DFT results

1. amorphous InGaZnO4, Ga atom (bonded to 4 O; 2.81 Å from the defect) at an O vacancy holding two H (charge 0; as two H on metals; the missing O was bonded to 2 In and 1 Ga; nearest metals In at 2.0 Å, Ga at 2.0 Å, In at 2.9 Å, Ga at 3.6 Å and Ga at 3.9 Å): LAK on r2SCAN geometries (remark: such values missed their lab check; a learned potential made the glass; includes a lasting rearrangement of the glass) ⁷¹Ga quadrupole coupling C_Q (eQV_zz/h) -8.4 MHz
2. (101) surface of α-cristobalite SiO2 with 4.9 fluorine atoms per square nanometer, etch step (*O)3SiF + CHF3(g) → (*O)2SiF2 + *OCHF2 (CHF3 breaking the Si-O back bond), 1.63 nm² surface cell: rev-vdW-DF2//r2SCAN+rVV10 (remark: not checked against measurements) energy change on adsorption of the intact reactant (negative if bound) -0.20 eV, reaction energy from separated reactants to product 0.58 eV, relative energy of the product at the best site found (separated reactants as zero) 0.48 eV